DFT results

## HfZr2Se6 in P-3m1, trigonal
GGA-PBEsol results
computed band gap: 0.00 eV

## Sc2YAlN4 in Cm, monoclinic
HSEsol results
computed band gap: 1.34 eV

## Ni2SbAsO8 in Imm2, orthorhombic
r2SCAN+rVV10 results
computed band gap: 0.00 eV

## PbCd2ZnSe4 in Cm, monoclinic, under biaxial strain of +0.8% in the (010) plane
HSE06 results
computed band gap: 0.94 eV

## C3H5N5 in P21/c, at 4 GPa
DD-RSH-CAM results
computed band gap: 6.41 eV

## Zr3NO in R-3, rhombohedral, +2.25% shear deformation between [1-100] and [0001]
GGA-PBEsol results
computed band gap: 0.00 eV

## FeIn2SnO6 in R-3, rhombohedral, NM calculation
HISS results
remark: doubtful
computed band gap: 1.16 eV

## NiAg2Sn3 in P3m1, trigonal
PBEsol+DMFT results
computed band gap: 0.00 eV

## Pt3AgCu4 in Pmm2, orthorhombic
SG4 results
computed band gap: 0.00 eV

## CuAlS2 in Pmn21, orthorhombic
HSEsol results
computed band gap: 1.23 eV
measured: CuAlS2 (chalcopyrite, I-42d): band gap = 3.5 eV (direct)

## LiCa2AgCl6 in R3, rhombohedral, P = 0.5 GPa
vdW-DF results
computed band gap: 3.92 eV

## InSeBr in P3m1
HSEsol results
computed band gap: 2.41 eV

## CsMg3ZnSbAs2 in Pmm2
HSE06 results
computed band gap: 1.35 eV

## CTe2 in Pbcn, orthorhombic, P = 1.5 GPa
DSH results
computed band gap: 0.83 eV

## Sc4PtNi2Al in R-3m, rhombohedral, under biaxial strain of -0.5% in the (0001) plane
HSE12s results
computed band gap: 0.00 eV

## AuCl3 in P21/c, monoclinic
LDA results
computed band gap: 1.05 eV

## BiRhF6 in R-3
rSCAN results
computed band gap: 1.92 eV

## Th4N2Bi2SO in C222, orthorhombic, biaxially strained by +1.5% in the (100) plane, cell otherwise fixed
HSE06 results
computed band gap: 0.62 eV

## Ru4Co2PtNi in Amm2, orthorhombic
AM05 results
computed band gap: 0.00 eV

## MnNi6 in C2/m, monoclinic
GGA-PBEsol results
computed band gap: 0.00 eV

## Sr4As2ClBr in P2/m, P2/m order with 46% unlike pairs
HSEsol results
computed band gap: 1.93 eV

## Co2Pt5Ni3 in C2/m, monoclinic
optB88-vdW results
computed band gap: 0.00 eV

## Pd3InSn3Bi in Pmm2, orthorhombic, P = 4.5 GPa
SCAN+rVV10 results
computed band gap: 0.00 eV

## Gd2B3C2 in Cmmm, orthorhombic
HSEsol results
computed band gap: 0.00 eV